AlHf5La3S10Se3 (C2/m) | r2SCAN meta-GGA | total magnetic moment per atom 0.00 μB/atom